DFT results

Within DFT-r2SCAN, La2Ni3IrP4 (space group P-4m2, tetragonal) is found to have a density of 8.06 g/cm^3.
Within DFT-r2SCAN, Ba2Ca6Pt (space group Fm-3m, cubic) is found to have a density of 3.00 g/cm^3.
Within DFT-r2SCAN, Mg4(CN2)N2 (space group Pnma, orthorhombic) is found to have a density of 2.74 g/cm^3.
Sr11P10 (space group I4/mmm, tetragonal) was studied in r2SCAN+rVV10, where its density equals 3.82 g/cm^3.
Sr2SnS3 (space group C2/c, monoclinic) was studied in r2SCAN+rVV10, where its density equals 4.06 g/cm^3.
Zr5Al3S (space group P6_3/mcm, hexagonal) was studied in DFT-r2SCAN, where its density equals 5.30 g/cm^3.
Ge5SbTe4 (space group I4/mmm, tetragonal) was studied in r2SCAN+rVV10, where its density equals 6.47 g/cm^3.
BiFe(AsO4)2 (space group I-4m2, tetragonal) was studied in r2SCAN+U, where its density equals 5.93 g/cm^3.
Within r2SCAN+U, YCo2CmO6 (space group Pmc21) is found to have a density of 8.59 g/cm^3, a total magnetic moment of 0.00 μB per formula unit and a DFT+SOC formation energy of -2.498 eV atom⁻¹.
Within DFT-r2SCAN, PuAu2Si2 (space group I4/mmm, tetragonal) is found to have a density of 12.3 g/cm^3.
Within DFT-r2SCAN, La6CoIn2 (space group C2/m, monoclinic) is found to have a density of 6.51 g/cm^3.
Sc6Zr2O (space group C2/m, monoclinic) was studied in DFT-r2SCAN, where its density equals 4.05 g/cm^3.
Within r2SCAN+rVV10, CoVTe2 (space group P21/c) is found to have a density of 6.68 g/cm^3.
Within r2SCAN+U, AgMn3(BO3)4 (space group R32, rhombohedral) is found to have a density of 4.39 g/cm^3.
Cs2TeS3 (space group P21/c) was studied in r2SCAN+rVV10, where its density equals 3.74 g/cm^3.
Within r2SCAN+rVV10, CaMnBi2 (space group P4/nmm, tetragonal) is found to have a density of 7.71 g/cm^3.